DFT results

crystal	symmetry	functional	result
MgMnH₂F₆	P2₁/c	r²SCAN+U	density ρ 2.75 g/cm^3; signed distance to the hull of all other phases (positive above) 57 meV per atom
Ru₂Fe₃Cs₃O₁₂	P1	r²SCAN+U	maximum on-site magnetic moment 3.92 μ_B; μ_0M_s 0.32 T; magnetic energy difference ΔE = E_other − EFM (lowest-energy other order) -55 meV per magnetic atom
Ra2AcBiO6	I4/m	DFT (r2SCAN)	density ρ 8.95 g/cm^3; cohesive energy Ec 5.08 eV atom⁻¹
low-temperature GaLiSi₂O₆ clinopyroxene	-	G0W0@r²SCAN	offset of the lowest direct bandgap above the fundamental bandgap in one-shot GW before excitonic corrections 0.02 eV